Zr2Ir3CuSi4 in P-4m2, +2% biaxial strain in the (001) plane
functional: hybrid DFT (HSE06)
near-Fermi-level density of states (DOS, window half-width ≈ 0.2 eV): 0.375 states/eV per atom
mean biaxial stress (tension positive): 2.941 GPa

Fe3WSi2 in P4/mmm, under an applied pressure of 6 GPa
functional: r2SCAN+rVV10
near-Fermi-level density of states (DOS, window half-width ≈ 0.2 eV): 0.393 states/eV per atom

MnP2Se2 in P-3m1
functional: vdW-DF-cx
near-Fermi-level density of states (DOS, window half-width ≈ 0.2 eV): 0.577 states/eV per atom
maximum spin magnetic moment on a single atom: 2.362 μ_B

CeNiSi in I41md
functional: OFR2
near-Fermi-level density of states (DOS, window half-width ≈ 0.2 eV): 1.425 states/eV per atom

Au4Pt in Immm
functional: rVV10
near-Fermi-level density of states (DOS, window half-width ≈ 0.2 eV): 0.377 states/eV per atom

W4TiTa in C2/m
functional: WC
near-Fermi-level density of states (DOS, window half-width ≈ 0.2 eV): 0.667 states/eV per atom

HfFe2SrO6 in P-6m2
functional: rMS-RPBEl
near-Fermi-level density of states (DOS, window half-width ≈ 0.2 eV): 0.425 states/eV per atom
spin polarization near EF: -79.31 %
maximum spin magnetic moment on a single atom: 4.038 μ_B

SnMg in Pm-3m
functional: WC
near-Fermi-level density of states (DOS, window half-width ≈ 0.2 eV): 0.477 states/eV per atom

MoPdTe4 in Cm
functional: rev-vdW-DF2
near-Fermi-level density of states (DOS, window half-width ≈ 0.2 eV): 0.527 states/eV per atom

PdMnFe2 in Fm-3m, under an applied pressure of 15 GPa
functional: MS-PBEl
near-Fermi-level density of states (DOS, window half-width ≈ 0.2 eV): 1.046 states/eV per atom
average Fermi velocity: 2.267 10⁵ m/s
spin polarization near EF: 6.77 %
maximum spin magnetic moment on a single atom: 2.697 μ_B

LaLuAsBi in R3m
functional: DFT (LDA)
near-Fermi-level density of states (DOS, window half-width ≈ 0.2 eV): 0.176 states/eV per atom
average Fermi velocity: 5.497 10⁵ m/s

VZrHf2N4 in Pmmm
functional: DFT (r2SCAN)
near-Fermi-level density of states (DOS, window half-width ≈ 0.2 eV): 0.265 states/eV per atom
spin polarization near EF: -6.93 %
arithmetic mean of the Voigt and Reuss shear moduli: 167.0 GPa
VRH Young's modulus: 412.8 GPa
maximum spin magnetic moment on a single atom: 1.952 μ_B
Hill-averaged Poisson ratio: 0.236